DFT results

[PBEsol on r²SCAN+rVV10 geometries] free-standing brookite TiO₂(001) slab with 6 cation layers, Miller indices referred to a 9.2 × 5.4 × 5.1 Å cell, 1 NH₃ adsorbed per 50 Å² surface cell on each side (remark: not checked against measurements; these methods wrongly put other TiO2 phases below rutile): energy relative to the bulk rutile (P42/mnm) phase and free NH3 at 0 K = 144.1 meV per cation, energy of the crystal that it was cut from relative to the bulk rutile (P42/mnm) phase = -41.9 meV per cation